Simulation summary

MFM capacitor at 0 V (ferroelectric: tetragonal P4mm PbTiO3 (001), both electrodes: Cr (001)), 16 cation planes thick, ending in TiO2 below and PbO above, bcc Cr strained to fit the film, abrupt single-domain model, polarized away from the top interface, at the interface that the polarization points toward by r2SCAN+rVV10 (remark: not checked against measurements) -> areal density of contacts from the film's O to the electrode's Cr 13.3 per nm², shortest length of contacts from the film's O to the electrode's Cr 1.94 Å, mean length of contacts from the film's O to the electrode's Cr 1.94 Å, areal density of contacts from the film's Ti to the electrode's Cr 33.2 per nm², shortest length of contacts from the film's Ti to the electrode's Cr 2.62 Å, mean length of contacts from the film's Ti to the electrode's Cr 2.72 Å
MFM capacitor at 0 V (ferroelectric: tetragonal P4mm BaTiO3 (001), both electrodes: Cr (001)), 16 cation planes thick, ending in TiO2 below and BaO above, bcc Cr strained to fit the film, abrupt single-domain model, polarized away from the top interface, reached by spontaneous reversal from the opposite polarity, at the interface that the polarization points toward by r2SCAN+rVV10 (remark: not checked against measurements) -> areal density of contacts from the film's O to the electrode's Cr 12.7 per nm², shortest length of contacts from the film's O to the electrode's Cr 1.88 Å, mean length of contacts from the film's O to the electrode's Cr 1.88 Å, areal density of contacts from the film's Ti to the electrode's Cr 31.8 per nm², shortest length of contacts from the film's Ti to the electrode's Cr 2.68 Å, mean length of contacts from the film's Ti to the electrode's Cr 2.77 Å